Simulation summary

1. HfI3 on Hf/N-terminated HfN(100): rev-vdW-DF2 (remark: this method missed its lab check) adsorption energy (negative if bound) -4.60 eV, formation energy (against Hf(s), HI(g) and H2(g)) -6.67 eV
2. gaseous CF2ICF2I, name: tetrafluoro-1,2-diiodoethane: G0W0@ωB97X-D3(BJ)//ωB97X-D3(BJ) binding energy of occupied level 1 (counted from the highest, with levels of like energy grouped) 10.4 eV, binding energy of occupied level 2 (counted from the highest, with levels of like energy grouped) 10.7 eV, binding energy of occupied level 3 (counted from the highest, with levels of like energy grouped) 12.1 eV, binding energy of occupied level 4 (counted from the highest, with levels of like energy grouped) 13.6 eV, binding energy of occupied level 5 (counted from the highest, with levels of like energy grouped) 15.3 eV, binding energy of occupied level 6 (counted from the highest, with levels of like energy grouped) 15.7 eV
3. an O vacancy near the interface of amorphous La2O3 on amorphous HfO2, 4.1 Å into the amorphous HfO2 from interface 2, at a site bonded to 3 Hf: hybrid DFT (HSE06) (remark: one site in one model; a nearby site is lower; a lower state of another sort isn't counted; a lower structure may be missing; this method missed its lab check) effective correlation energy U (charge +1) 0.29 eV
4. OH-terminated α-cristobalite SiO2(101) with 4.9 single Si-OH groups per nm², band of the bend of OH bonded to Si (mixed with the Si-O stretch of OH bonded to Si; motion of the slab's own bonds; the higher in wavenumber of 2 such; one mode per cell) at the reacting site after the step O-SiMe3* + [AlMe2(OiPr)]2 → O-Al2Me3(OiPr)2* + SiMe4 (earlier: SiMe3(NMe2) binds at O-H and loses NMe2 as HNMe2), simulation cell of 1.6 nm²: r²SCAN+rVV10 (remark: not checked against measurements; the product may have lower forms) infrared intensity (per cell, field normal to the surface) 0.0 km/mol
5. clean Si0.5Ge0.5(001)-2×1, band of the rock of SiH2 bonded to C and Si (mixed with the motion of the slab's own bonds; Si-Si stretch of SiH2 bonded to C and Si; one mode per cell) at the reacting site after the step SiH3CH3(g) → SiH2CH3* + H* (at the two atoms of one dimer (bare Si and bare Si)), 2.5 nm² cell: rev-vdW-DF2 (remark: not checked against measurements; the product may have lower forms) infrared intensity (per cell, field normal to the surface) 0.2 km/mol
6. the reaction CH2OH* → CHOH* + H* on Rh(100): RPBE//rev-vdW-DF2 activation barrier from the adsorbed reactant 0.25 eV
7. W(110)/m-HfO2(010)/W(110) (+5.6 O/nm²), O atom (bonded to 3 Hf at 2.02 to 2.12 Å; 2.2 Å from the defect's centre; 3.8 Å into the monoclinic HfO2(010) from the electrode's outer plane) at an O vacancy (1.9 Å into the monoclinic HfO2(010) from the electrode's outer plane) in a stack: LAK ΔSCF on r²SCAN geometries (remark: atoms' shifts narrowly missed their lab check; one small model of the interface; the shift's zero is unsure by a few tenths of an eV) core-level O 1s binding-energy shift (relative to the mean line 3 to 5.5 Å from the metal in the monoclinic HfO2(010) without the defect) -0.40 eV
8. gas-phase protolysis PtH2(MeCp)(CH3) + H2 → PtH3(MeCp) + CH4: ωB97X-D3(BJ) reaction entropy at 298 K and 1 bar 22.4 J/(mol K), zero-point contribution to the reaction enthalpy 14.6 kJ/mol
9. 3C-SiC in F-43m, B on C's site next to N on C's site, 3C polytype, charge +1, spin 1/2, about Cs symmetry, nucleus: N with 4 Si at 1.88 to 1.92 Å, part of the defect, 3.11 Å from the atom with the most spin: r²SCAN on HSE06 geometries (remark: in a test radical the isotropic part was over 25% off the all-electron value) isotropic ¹⁴N hyperfine coupling a -0.50 MHz, axial ¹⁴N hyperfine coupling b (A∥ = a + 2b) 0.04 MHz
10. gallium and yttrium co-doped AlN, hexagonal BN-like polymorph with planarity enforced, 12.5% and 12.5% of cation sites respectively, σ = 0, single SQS configuration, Al36Ga6Y6N48: DFT (LDA) (remark: the same calculation in HSE06 missed its lab check) computed band gap (counting any defect levels) 2.5 eV
11. substitutional Sn on an Ga site near the amorphous HfO2/amorphous InGaZnO4 interface, a-InGaZnO4 side, 1.1 Å from interface 1, site with 5 O nearest neighbors: TASK (remark: one site in one model; shallow levels aren't counted; a lower state of another sort isn't counted) stable charge across the gap of amorphous InGaZnO4 1 e
12. HfB2 (hafnium boride) in P6/mmm, No. 191, silver diffusing by the vacancy mechanism, substituting for Hf, as a complex with a vacant Hf site: PBEsol on r²SCAN geometries (remark: the same calculation in r2SCAN missed its lab check; may not be converged with the cell's size) activation energy of diffusion at a fixed vacancy concentration 5.23 eV
13. rhombohedral BaTiO3, titanium-site platinum (PtTi): hybrid DFT (HSE06) (remark: a charge may not be stable) emission width at 300 K (hole capture at charge -1) 0.79 eV
14. amorphous In-Ga-O with In:Ga = 2:1, O atom (bonded to 3 In and 1 Ga; to 2 In and 1 Ga without the defect; 2.67 Å from the defect) at interstitial H (charge -1; as a hydroxyl; nearest metals Ga at 2.5 Å, In at 2.5 Å, In at 2.9 Å, In at 2.9 Å and Ga at 2.9 Å): HSE06 on r²SCAN geometries (remark: such values missed their lab check; a learned potential made the glass; metals trap two of the electrons, and in HSE06 such forms are almost never as stable as charge +1; includes a lasting rearrangement of the glass) quadrupole coupling C_Q of ¹⁷O -1.64 MHz
15. SiBrI(ads) → SiBr(ads) + I(ads) on clean Si-terminated ZrSi2(021), axes c < a < b: optB88-vdW//rev-vdW-DF2 (remark: not checked against measurements) reaction energy (each species adsorbed separately) -0.96 eV
16. reaction SiH3CH3* → CH3* + SiH3* on Co/Si-terminated CoSi(100) precovered with 1.9 (EtCp) per nm², A = 1.56 nm²: optB88-vdW//rev-vdW-DF2 (remark: the same calculation in rev-vdW-DF2 missed its lab check on clean surfaces' barriers; it may split as it lands) activation barrier from the adsorbed reactant 1.00 eV